crystal; system; method; remark; mean optical permittivity
yttrium-doped ZrO2 in the polar Pca2_1 phase, Y on 12.5% of cation sites with compensating V_O on 3.12% of O sites; (111) film, biaxial strain ε = +2%, one quasi-random cation arrangement in a Zr28Y4O62 cell; PBEsol; "not checked against measurements; the polar phase is strongly distorted; a more distorted form of the stress-free polar phase is lower"; 5.28
polar orthorhombic (Pca21) ZrO2 with Sc on 3.12% of the cation sites and F on 1.56% of the anion sites; stress-free, one quasi-random Zr31ScO63F cell; HSE06; not checked against measurements; 4.64
lutetium-doped ZrO2 in the polar Pca2_1 phase, Lu on 12.5% of cation sites with compensating V_O on 3.12% of O sites; 0 GPa, Zr28Lu4O62 quasirandom supercell, single configuration; HSE06; "not checked against measurements; the polar phase is strongly distorted"; 4.53
terbium-doped HfO2 in the polar Pca2_1 phase, Tb on 12.5% of cation sites with compensating V_O on 3.12% of O sites; 0 GPa, Hf28Tb4O62 quasirandom supercell, single configuration; r2SCAN+rVV10; not checked against measurements; 4.61
t-HfO2:Al (P42/nmc) with 6.25% Al on the cation sublattice and 1.56% charge-compensating V_O on the O sublattice; on a (111) polar-phase template at +3% epitaxial strain, in its own energetically favored orientation, one Hf30Al2O63 quasirandom configuration; LDA; "not checked against measurements; the tetragonal cell is distorted, and is tetragonal only on average"; 4.99
monoclinic (P21/c) HfO2 with Ni on 9.38% of the cation sites and compensating vacancies on 4.69% of the O sites; stress-free, one quasi-random Hf29Ni3O61 cell; r²SCAN; "not checked against measurements; an electronic state is unsure"; 4.49
polar orthorhombic (Pca21) Hf0.5Zr0.5O2; stress-free, one quasi-random Hf16Zr16O64 cell; r²SCAN; not checked against measurements; 4.88
t-Hf0.5Zr0.5O2:Be (P42/nmc) with 3.12% Be on the cation sublattice and 1.56% charge-compensating V_O on the O sublattice; 0 GPa, Zr16Hf15BeO63 quasirandom supercell, single configuration; r2SCAN+rVV10; "not checked against measurements; the tetragonal cell is distorted, and is tetragonal only on average; the cell is held, and may deform if free"; 4.84
tetragonal P42/nmc HfO2; coherent with the (111) plane of the polar phase at +1% biaxial strain, in its own most stable orientation; r2SCAN+rVV10; not checked against measurements; 4.75
monoclinic (P21/c) HfO2 with Zr on 75% of cation sites, the dopants filling adjacent cation planes in turn, normal to the polar phase's b axis; supercell of Zr24Hf8O64, σ_ij = 0 for all components; r2SCAN+rVV10; not checked against measurements; 4.82
t-HfO2:Tm (P42/nmc) with 12.5% Tm on the cation sublattice and 3.12% charge-compensating V_O on the O sublattice; 0 GPa, Hf28Tm4O62 quasirandom supercell, single configuration; r²SCAN; "not checked against measurements; the tetragonal cell is distorted, and is tetragonal only on average; the cell is held, and may deform if free; nearer to cubic than to tetragonal"; 4.62
Pca21-phase Hf0.5Zr0.5O2 doped with 12.5% Al and 6.25% Ti (cation-site basis) and containing 3.12% compensating O vacancies (O-site basis); 0 GPa, Hf13Zr13Al4Ti2O62 quasirandom supercell, single configuration; LDA; "not checked against measurements; a more distorted form of the stress-free polar phase is lower"; 5.17
tetragonal (P42/nmc) ZrO2 with Si on 6.25% of the cation sites and Ce on 6.25% of the cation sites; stress-free, one quasi-random Zr28Si2Ce2O64 cell; LDA; "not checked against measurements; the cell is held, and may deform if free"; 5.62
tetragonal P42/nmc HfO2 with Si and Ce substituting 6.25% and 6.25% of the cations, respectively; 0 GPa, Hf28Si2Ce2O64 quasirandom supercell, single configuration; HSE06; "not checked against measurements; the tetragonal cell is distorted, and is tetragonal only on average; the cell is held, and may deform if free"; 4.41
ZrO2 with the monoclinic P21/c structure and dual cation substitution by Ca (3.12%) and Nb (6.25%); 0 GPa, Zr29Nb2CaO64 quasirandom supercell, single configuration; PBEsol; not checked against measurements; 5.38
t-ZrO2:Sm (P42/nmc) with 18.8% Sm on the cation sublattice and 4.69% charge-compensating V_O on the O sublattice; 0 GPa, Zr26Sm6O61 quasirandom supercell, single configuration; LDA; "not checked against measurements; the cell is held, and may deform if free; nearer to cubic than to tetragonal"; 5.36
Sc,Nb-codoped polar orthorhombic ZrO2 (Pca2₁) with 3.12% Sc and 3.12% Nb on the cation sites; 0 GPa, Zr30ScNbO64 quasirandom supercell, single configuration; PBEsol; not checked against measurements; 5.57
t-Hf0.5Zr0.5O2:Bi (P42/nmc) with 18.8% Bi on the cation sublattice and 4.69% charge-compensating V_O on the O sublattice; 0 GPa, Hf13Zr13Bi6O61 quasirandom supercell, single configuration; HSE06; "not checked against measurements; the tetragonal cell is distorted, and is tetragonal only on average"; 4.81
Pca21-phase HfO2 doped with 6.25% Al and 6.25% Y (cation-site basis) and containing 3.12% compensating O vacancies (O-site basis); 0 GPa, Hf28Al2Y2O62 quasirandom supercell, single configuration; HSE06; "not checked against measurements; the polar phase is strongly distorted; the cell is held, and may deform if free"; 4.27
t-HfO2:Sr (P42/nmc) with 6.25% Sr on the cation sublattice and 3.12% charge-compensating V_O on the O sublattice; on a (111) polar-phase template at 0% epitaxial strain, in its own energetically favored orientation, one Hf30Sr2O62 quasirandom configuration; LDA; "not checked against measurements; the tetragonal cell is distorted, and is tetragonal only on average"; 5.05
t-ZrO2:Ba (P42/nmc) with 6.25% Ba on the cation sublattice and 3.12% charge-compensating V_O on the O sublattice; on a (111) polar-phase template at -2% epitaxial strain, in its own energetically favored orientation, one Zr30Ba2O62 quasirandom configuration; PBEsol; "not checked against measurements; the tetragonal cell is distorted, and is tetragonal only on average"; 5.44
tetragonal P42/nmc Hf0.5Zr0.5O2 with Y and Ta substituting 6.25% and 6.25% of the cations, respectively; 0 GPa, Hf14Zr14Y2Ta2O64 quasirandom supercell, single configuration; r2SCAN+rVV10; not checked against measurements; 4.91
monoclinic Hf0.5Zr0.5O2, space group P21/c, with Ti substituted on 9.38% of the cation sublattice; 0 GPa, Zr15Hf14Ti3O64 quasirandom supercell, single configuration; PBEsol; not checked against measurements; 5.33
tetragonal (P42/nmc) Hf0.5Zr0.5O2 with Ga on 6.25% of the cation sites and compensating vacancies on 1.56% of the O sites; clamped to the polar phase's (111) plane at +1% biaxial strain, in its own lowest orientation, one quasi-random Hf15Zr15Ga2O63 cell; PBEsol; "not checked against measurements; the tetragonal cell is distorted, and is tetragonal only on average"; 5.27